Ag5Ba in P6/mmm, No. 191, r2SCAN-relaxed structure | DFT (r2SCAN) | Fermi velocity averaged over the Fermi surface: 7.81 ×10⁵ m/s